First-principles data

DFT-HSE06 gives a (110)-oriented Ba₂Ta₂O₇ surface [C2/m] (slab thickness = 18.6 Å) a mean distance to the nearest neighbour of 1.981 Å, a distance between the film's outermost nuclei of 17.33 Å and a shortest distance between two atoms of 1.814 Å.
WC predicts that CoV [Pm3̄m] has a net moment of 0.9 μB per atom.
SCAN+rVV10 predicts that a (100)-oriented Zr₂Rh₂Ag surface [P4/mbm] (slab thickness = 7.5 Å) (remark: doubtful) has a density of states within about 0.2 eV of the Fermi level of 0.852 states/eV per atom.
r2SCAN+rVV10 gives a neutral B vacancy (V(B)) (9-fold site) in MoMn₂B₄ [Immm] (cell size N_atoms = 35) a density of states within about 0.4 eV of the Fermi level of 0.306 states/eV per atom, a spin polarisation near the Fermi level of -17.60 %, a net spin moment of the cell of 22.75 μB and a largest spin moment on one atom of 2.673 μB.
r2SCAN+rVV10 gives CoPd₂ [I4/mmm] a net moment of 0.9 μB per atom.
DFT-PBEsol predicts that a (100)-oriented YFe₂GeP surface [I4mm] (slab thickness = 5.8 Å) (remark: doubtful) has a net moment of 0.3 μB per atom.
PBEsol+U gives a Ge substitutional on Ni (Ge(Ni)) (site 3 of 3) in Ba₆Ni₅O₁₅ [R32] (substitution level 1/5) a net spin moment of the cell of 2 μB and a largest spin moment on one atom of 1.719 μB.
OFR2 gives a P substitutional on C (P(C)) (next to 6 Ta) in Zr₂Ta₂MoC₅ [Cm] (substitution level 1/15) a density of states within about 0.4 eV of the Fermi level of 0.356 states/eV per atom.
r2SCAN+rVV10 predicts that Fe5Pt2PdNi2 [P4/mmm] has a density of states within about 0.4 eV of the Fermi level of 0.666 states/eV per atom, a spin polarisation near the Fermi level of -57.53 % and a largest spin moment on one atom of 3.245 μB.
r2SCAN0 gives a Hf substitutional on Ba (Hf(Ba)) in Ba₂LaTaO₆ [R3̄] (12.5% Hf substitution) a calculated widest gap near the Fermi level of 4.165 eV and a calculated gap between filled and empty levels of 2.081 eV.
DFT-PBEsol gives a neutral Pd vacancy (V(Pd)) (site 3 of 4) in Ca₂Pd₇GaP₃ [I4̄m2] (26-atom cell, μi = μi(pure element)) a defect formation energy of 1.5 eV.
DFT-HSE06 predicts that Hf₆Fe₂CoN₆ [Fmmm] has a largest spin moment on one atom of 2.065 μB.
SCAN+rVV10 gives PbGeSe3 [P2/m] a density of states within about 0.4 eV of the Fermi level of 0.457 states/eV per atom.
DFT-HSE06 gives a Sb substitutional on Sn (Sb(Sn)) in ZnAl₂SnO₆ [R3] (substitution level 1/4) a calculated widest gap near the Fermi level of 2.458 eV, a calculated gap between filled and empty levels of 1.072 eV, a net spin moment of the cell of 1 μB and a largest spin moment on one atom of 0.197 μB.
DFT-PBEsol gives the (001) surface of Sb4Se3Te3 [Immm] (10.8 Å film) a calculated band gap of 0.0 eV. In experiments on bulk Sb2Se1.5Te1.5 (alloy), the optical gap is 0.09 eV (optical properties).
HSE06+D3 predicts that MgBrAt [C2/m] has a lattice constant a of 15.00 Å, a lattice constant b of 4.087 Å, a lattice constant c of 6.961 Å, a density of 5.277 g/cm³, a mean distance to the nearest neighbour of 2.772 Å and a β of the conventional cell of 112.1 °.
DFT-HSE06 predicts that CsAsH2 [Cm] (remark: doubtful) has a hole mass (harmonic mean over directions) of 2.111 m_e.
TASK predicts that a (0001)-oriented D019 Co₃Pt surface [P6₃/mmc] (slab thickness = 4.1 Å) has a work function of 4.6 eV.
DFT-r2SCAN predicts that Hf substituting for Ti (next to 4 Ga and 8 Ti) in Ti2Ga [Cmcm] (1 in 24) has a density of states within about 0.4 eV of the Fermi level of 0.945 states/eV per atom.
DFT-PBEsol predicts that a (0001)-oriented VRh₃ surface [P6₃/mmc] (slab thickness = 8.5 Å) has a density of states within about 0.2 eV of the Fermi level of 1.147 states/eV per atom.
MVS gives Cd5Pb3S2Se2Te4 [Fmmm] a density of states within about 0.4 eV of the Fermi level of 0.099 states/eV per atom.
DFT-PBEsol predicts that Ni₃Co [P6₃/mmc] has a volume of 10 Å³ per atom.
DFT-HSE06 gives In3Al5PAs7 [Cm] a calculated widest gap near the Fermi level of 1.419 eV and a calculated gap between filled and empty levels of 1.419 eV.
DFT-r2SCAN predicts that a neutral Al-on-Ni antisite in Hf2NiAl3 [P63/mmc] (36-atom cell, from the pure elements) has a defect formation energy of 0.3 eV.
SOGGA gives an Al substitutional on Mo (Al(Mo)) in Mo₂Ga₂C [P6₃/mmc] (25% Al substitution) a density of states within about 0.4 eV of the Fermi level of 0.398 states/eV per atom.
DFT-PBEsol gives Ta substituting for Cu (site 1 of 2) in kesterite Cu2ZnGeS4 [I-4] (1 in 10) a substitution energy of 2.1 eV.
v2-sregTM gives a neutral Ir vacancy (V(Ir)) in IrCuO₄ [I4₁md] (cell size N_atoms = 24) a density of states within about 0.4 eV of the Fermi level of 0.615 states/eV per atom.
DFT-PBEsol gives a neutral S-on-Ag antisite in NaAgGa2S4 [I-4] (32-atom cell, from the pure elements) a defect formation energy of 1.9 eV.
r2SCAN+D3(BJ)-ATM predicts that Mg3HgS4 [Pmn21] has a calculated widest gap near the Fermi level of 2.667 eV and a calculated gap between filled and empty levels of 2.667 eV.
DFT-HSE06 gives a (100)-oriented Hf₂TaSi₂ surface [P4/mbm] (slab thickness = 13.6 Å) a density of states within about 0.2 eV of the Fermi level of 0.498 states/eV per atom.
HSEsol gives Ag₂Cr₂TiSe₆ [P3̄1m] a calculated band gap of 0.8 eV.
DFT-r2SCAN predicts that the (100) surface of MgPt2Al [I4/mmm] (10.2 Å film) has a work function of 4.5 eV.